[r2SCAN] CrPt6Au [P4/mmm, No. 123], V(Cr) (q = 0), 32-atom cell: density of states within about 0.4 eV of the Fermi level = 1.019 states/eV per atom, spin polarisation near the Fermi level = 18.94 %, largest spin moment on one atom = 2.957 μB
[r2SCAN+rVV10] SrRhGeSi2 [I4mm, No. 107], V(Rh) (q = 0), 25-atom cell: density of states within about 0.4 eV of the Fermi level = 0.348 states/eV per atom
[HSE06] Sc2Pd8Te [P4/mmm, No. 123], H(i) (q = 0), 33-atom cell: density of states within about 0.4 eV of the Fermi level = 0.200 states/eV per atom
[PBEsol] Hf2Cr3Al [R-3m, No. 166], Zn(Al), 1 in 4: density of states within about 0.4 eV of the Fermi level = 1.084 states/eV per atom
[PBEsol] Mg2ScNi9 [R-3m, No. 166], Ca(Mg), 1 in 6: density of states within about 0.4 eV of the Fermi level = 1.051 states/eV per atom, spin polarisation near the Fermi level = -14.84 %, net spin moment of the cell = 4.944 μB, largest spin moment on one atom = 0.221 μB
[BEEF-vdW] HfZrGa6 [P4/mmm, No. 123]: density of states within about 0.4 eV of the Fermi level = 0.403 states/eV per atom
[PBEsol] Fe2PtAl3 [P4/mmm, No. 123]: density of states within about 0.4 eV of the Fermi level = 0.762 states/eV per atom, spin polarisation near the Fermi level = -20.18 %, largest spin moment on one atom = 0.231 μB
[HISS] PuOsB4 [Cmmm, No. 65] (remark: not the ground state): density of states within about 0.4 eV of the Fermi level = 0.084 states/eV per atom, spin polarisation near the Fermi level = 6.29 %, largest spin moment on one atom = 4.475 μB